{"compound": "Pd2PtSe4", "space_group": "#74", "method": "r2SCAN", "imaginary dielectric function ε_2 (interband only) at 0.5 eV": 22, "imaginary dielectric function ε_2 (interband only) at 0.75 eV": 32, "imaginary dielectric function ε_2 (interband only) at 1 eV": 33, "imaginary dielectric function ε_2 (interband only) at 1.25 eV": 28, "imaginary dielectric function ε_2 (interband only) at 1.5 eV": 30, "imaginary dielectric function ε_2 (interband only) at 2 eV": 21}
{"compound": "BaPtSi3", "space_group": "#107", "method": "r2SCAN", "imaginary dielectric function ε_2 (interband only) at 0.5 eV": 57, "imaginary dielectric function ε_2 (interband only) at 0.75 eV": 38, "imaginary dielectric function ε_2 (interband only) at 1 eV": 33, "imaginary dielectric function ε_2 (interband only) at 1.25 eV": 28, "imaginary dielectric function ε_2 (interband only) at 1.5 eV": 19, "imaginary dielectric function ε_2 (interband only) at 2 eV": 11}
{"compound": "LaRuAl", "space_group": "#62", "method": "r2SCAN", "imaginary dielectric function ε_2 (interband only) at 0.5 eV": 52, "imaginary dielectric function ε_2 (interband only) at 0.75 eV": 43, "imaginary dielectric function ε_2 (interband only) at 1 eV": 46, "imaginary dielectric function ε_2 (interband only) at 1.25 eV": 43, "imaginary dielectric function ε_2 (interband only) at 1.5 eV": 34, "imaginary dielectric function ε_2 (interband only) at 2 eV": 25}
{"compound": "Ta5Se2", "space_group": "I4/mmm", "method": "r²SCAN+rVV10", "imaginary dielectric function ε_2 (interband only) at 3 eV": 11, "imaginary dielectric function ε_2 (interband only) at 5 eV": 13}
{"compound": "LaY2Cu2Al7", "space_group": "#166", "method": "r2SCAN", "imaginary dielectric function ε_2 (interband only) at 3 eV": 16, "imaginary dielectric function ε_2 (interband only) at 5 eV": 8.5}
{"compound": "Zr2VPtN", "space_group": "#123", "method": "r2SCAN", "imaginary dielectric function ε_2 (interband only) at 3 eV": 14, "imaginary dielectric function ε_2 (interband only) at 5 eV": 10}
{"compound": "Ba3Nb2O5S2", "space_group": "#139", "method": "r2SCAN", "imaginary dielectric function ε_2 (interband only) at 3 eV": 1.4, "imaginary dielectric function ε_2 (interband only) at 5 eV": 3.2}
{"compound": "CuSc5Se4", "space_group": "#87", "method": "r2SCAN", "imaginary dielectric function ε_2 (interband only) at 3 eV": 5.2, "imaginary dielectric function ε_2 (interband only) at 5 eV": 7.9}
{"compound": "Y3Zn2In9", "space_group": "#71", "method": "r2SCAN", "imaginary dielectric function ε_2 (interband only) at 3 eV": 17, "imaginary dielectric function ε_2 (interband only) at 5 eV": 4.5}
{"compound": "La6MgIn5", "space_group": "#65", "method": "r2SCAN", "imaginary dielectric function ε_2 (interband only) at 0.5 eV": 18, "imaginary dielectric function ε_2 (interband only) at 0.75 eV": 31, "imaginary dielectric function ε_2 (interband only) at 1 eV": 47, "imaginary dielectric function ε_2 (interband only) at 1.25 eV": 42, "imaginary dielectric function ε_2 (interband only) at 1.5 eV": 30, "imaginary dielectric function ε_2 (interband only) at 2 eV": 21}
{"compound": "FeCo3", "space_group": "#123", "method": "r2SCAN", "imaginary dielectric function ε_2 (interband only) at 0.5 eV": 45, "imaginary dielectric function ε_2 (interband only) at 0.75 eV": 38, "imaginary dielectric function ε_2 (interband only) at 1 eV": 29, "imaginary dielectric function ε_2 (interband only) at 1.25 eV": 24, "imaginary dielectric function ε_2 (interband only) at 1.5 eV": 22, "imaginary dielectric function ε_2 (interband only) at 2 eV": 22}
{"compound": "ScPd5Zn4", "space_group": "P4/mmm", "method": "r2SCAN", "imaginary dielectric function ε_2 (interband only) at 3 eV": 7.9, "imaginary dielectric function ε_2 (interband only) at 5 eV": 7.3}
{"compound": "Y2Pt5Ga", "space_group": "#107", "method": "r2SCAN", "imaginary dielectric function ε_2 (interband only) at 3 eV": 14, "imaginary dielectric function ε_2 (interband only) at 5 eV": 8.5}
{"compound": "Ca2Mg12Al7", "space_group": "#147", "method": "r2SCAN", "imaginary dielectric function ε_2 (interband only) at 0.5 eV": 56, "imaginary dielectric function ε_2 (interband only) at 0.75 eV": 35, "imaginary dielectric function ε_2 (interband only) at 1 eV": 44, "imaginary dielectric function ε_2 (interband only) at 1.25 eV": 48, "imaginary dielectric function ε_2 (interband only) at 1.5 eV": 51, "imaginary dielectric function ε_2 (interband only) at 2 eV": 30}
{"compound": "L21 Pd2ZrAl", "method": "r2SCAN", "imaginary dielectric function ε_2 (interband only) at 3 eV": 9.0, "imaginary dielectric function ε_2 (interband only) at 5 eV": 13}
{"compound": "Y6Ag5", "space_group": "#71", "method": "r2SCAN", "imaginary dielectric function ε_2 (interband only) at 3 eV": 5.8, "imaginary dielectric function ε_2 (interband only) at 5 eV": 4.9}
{"compound": "Pd4PtZn5", "space_group": "P4/mmm", "method": "r2SCAN", "imaginary dielectric function ε_2 (interband only) at 0.5 eV": 19, "imaginary dielectric function ε_2 (interband only) at 0.75 eV": 12, "imaginary dielectric function ε_2 (interband only) at 1 eV": 13, "imaginary dielectric function ε_2 (interband only) at 1.25 eV": 13, "imaginary dielectric function ε_2 (interband only) at 1.5 eV": 11, "imaginary dielectric function ε_2 (interband only) at 2 eV": 11}
{"compound": "C15 YPt2", "method": "r2SCAN", "imaginary dielectric function ε_2 (interband only) at 3 eV": 13, "imaginary dielectric function ε_2 (interband only) at 5 eV": 5.4}
{"compound": "Ni2ZrIn", "space_group": "#51", "method": "r2SCAN", "imaginary dielectric function ε_2 (interband only) at 0.5 eV": 50, "imaginary dielectric function ε_2 (interband only) at 0.75 eV": 51, "imaginary dielectric function ε_2 (interband only) at 1 eV": 47, "imaginary dielectric function ε_2 (interband only) at 1.25 eV": 38, "imaginary dielectric function ε_2 (interband only) at 1.5 eV": 31, "imaginary dielectric function ε_2 (interband only) at 2 eV": 21}
{"compound": "CaAu3AlSn", "space_group": "#15", "method": "r2SCAN", "imaginary dielectric function ε_2 (interband only) at 3 eV": 8.9, "imaginary dielectric function ε_2 (interband only) at 5 eV": 4.5}
{"compound": "Hf2TaAl", "space_group": "P4/mmm", "method": "r2SCAN", "imaginary dielectric function ε_2 (interband only) at 3 eV": 16, "imaginary dielectric function ε_2 (interband only) at 5 eV": 8.6}
{"compound": "Ca2Zn4AlGe3", "space_group": "#115", "method": "r2SCAN", "imaginary dielectric function ε_2 (interband only) at 0.5 eV": 14, "imaginary dielectric function ε_2 (interband only) at 0.75 eV": 15, "imaginary dielectric function ε_2 (interband only) at 1 eV": 14, "imaginary dielectric function ε_2 (interband only) at 1.25 eV": 15, "imaginary dielectric function ε_2 (interband only) at 1.5 eV": 12, "imaginary dielectric function ε_2 (interband only) at 2 eV": 22}
{"compound": "PtTe5", "space_group": "#65", "method": "r²SCAN+rVV10", "imaginary dielectric function ε_2 (interband only) at 0.5 eV": 6.8, "imaginary dielectric function ε_2 (interband only) at 0.75 eV": 13, "imaginary dielectric function ε_2 (interband only) at 1 eV": 35, "imaginary dielectric function ε_2 (interband only) at 1.25 eV": 32, "imaginary dielectric function ε_2 (interband only) at 1.5 eV": 34, "imaginary dielectric function ε_2 (interband only) at 2 eV": 26}
{"compound": "CuPd2O4", "space_group": "#227", "method": "r²SCAN+U", "imaginary dielectric function ε_2 (interband only) at 3 eV": 5.1, "imaginary dielectric function ε_2 (interband only) at 5 eV": 8.0}